Computed values

1. Sr3Pd7Ag2 in C2/m: LDA electronic DOS in a window of about ±0.4 eV centered on the Fermi energy 0.423 states/eV per atom
2. TiPdNi₄ in F-43m: LDA electronic DOS in a window of about ±0.4 eV centered on the Fermi energy 1.151 states/eV per atom